DFT results

Calculations on Cs2GePbSb2 [#8] with PET-MAD-S 1.6+D3(BJ) (machine-learned potential) yield a G_VRH of 13.49 GPa, an E_VRH of 33.70 GPa, a maximum phonon frequency at Γ (simulation cell) of 181.3 cm-1, a mixing energy relative to CsGeSb and CsPbSb in the P63mc structure of 15.66 meV per atom, a Hill-averaged Poisson ratio of 0.249 and a polycrystalline longitudinal elastic wave velocity vl of 2.692 km/s.
Calculations on antifluorite K2ReBr6 [Fm-3m] with PBEsol (remark: not the ground state) yield a G_VRH of 7.01 GPa, an E_VRH of 18.12 GPa, a c11 of 21.20 GPa, a c12 of 11.16 GPa, a c44 of 8.77 GPa and a highest spin moment of any atom of 2.297 μ_B.
Calculations on BiPSc2 [#194] with PET-OMat-S (machine-learned potential) yield a G_VRH of 30.50 GPa, an E_VRH of 80.33 GPa, a c11 of 96.68 GPa, a c12 of 62.53 GPa, a c13 of 52.92 GPa and a c33 of 131.2 GPa.
Calculations on KTlSe2 [I4/mcm] with PET-MAD-S 1.6 (machine-learned potential) yield a G_VRH of 11.99 GPa, an E_VRH of 30.17 GPa, a c11 of 34.71 GPa, a c12 of 9.84 GPa, a c13 of 9.77 GPa and a c33 of 66.63 GPa.